Formula, Symmetry, Case, Theory, Remark, Result
zirconium trialuminide, "I4/mmm, #139", "free-standing (001) slab, 5.38 nm thick,, D0_23 structure, 37-layer slab, both surfaces Al-terminated, cut plane 2.14 Å above the next mixed Al/Zr layer", PBEsol on rescaled r2SCAN geometries, this method missed its lab check on elements' work functions, work function 4.20 eV
Cu2Al3, P-3m1, "free-standing 2.91 nm thick (10-10) film, 25 atomic layers, both faces Al-terminated", r2SCAN meta-GGA, this method missed its lab check on elements' work functions, work function 4.43 eV
"N-covered Mo(211) at a coverage of 16.5 N atoms/nm², starting from the clean surface", -, cell area 0.97 nm², r2SCAN+rVV10, "a rebuilt layer, which a real surface needn't reach; its electronic state is in doubt; r2SCAN+rVV10's magnetism here may be an artefact; this method missed its lab check on level shifts", work function 4.71 eV; change in work function from the unmodified surface 0.51 eV
"O-substituted ZrN(100) (1.2 N per nm² replaced, starting from the bare surface)", -, cell area 0.84 nm², r2SCAN+rVV10, -, work function 2.33 eV; change in work function from the unmodified surface 0.04 eV
NbP, I41md, "free-standing 0.67 nm thick (100) film, 4 atomic layers, with 2.6 F atoms/nm² adsorbed in an ordered layer on the top face", PBEsol on rescaled r2SCAN geometries, this method missed its lab check on elements' work functions, WF (avg. of top and bottom faces) 4.65 eV
"H-covered Au(100) at a coverage of 23.8 H atoms/nm², starting from the clean surface", -, cell area 1.34 nm², RPBE//r2SCAN+rVV10, "a rebuilt layer, which a real surface needn't reach; r2SCAN+rVV10 missed its lab check on level shifts", work function 4.78 eV; change in work function from the unmodified surface -0.07 eV
"initially bare TiN(100), after adsorbing 2.8 S per nm²", -, 0.71 nm² cell, rev-vdW-DF2//r2SCAN+rVV10, "a rebuilt layer, which a real surface needn't reach", work function 5.88 eV; change in work function from the unmodified surface 2.69 eV
"F-covered Rh(111) at a coverage of 16.1 F atoms/nm², starting from the clean surface", -, cell area 0.75 nm², RPBE//r2SCAN+rVV10, "a rebuilt layer, which a real surface needn't reach; r2SCAN+rVV10 missed its lab check on level shifts; r2SCAN+rVV10's magnetism here may be an artefact", work function 7.02 eV; change in work function from the unmodified surface 2.03 eV
"O-covered Ta(110) at a coverage of 4.3 O atoms/nm², starting from the clean surface", -, cell area 0.92 nm², r2SCAN+rVV10, this method missed its lab check on level shifts, work function 4.38 eV; change in work function from the unmodified surface -0.57 eV
"initially bare cubic TaN(100), after adsorbing 10.4 H per nm²", -, 0.77 nm² cell, r2SCAN+rVV10, "a rebuilt layer, which a real surface needn't reach; the slab may be too thin; the starting surface has a lower form", work function 3.78 eV; change in work function from the unmodified surface 0.65 eV
Al3Ir, "P6_3/mmc, #194", "free-standing (11-20) slab, 0.43 nm thick,, number of atomic layers N = 2", PBEsol on rescaled r2SCAN geometries, this method missed its lab check on elements' work functions, work function 4.62 eV
titanium monoaluminide, "P4/mmm, #123", "isolated [110] wire in vacuum, 1.71 nm in diameter,, indices of the four-atom cell, 40 atoms per repeat, Al20Ti20", RPBE on rescaled r2SCAN geometries, this method missed its lab check on elements' work functions, work function 4.08 eV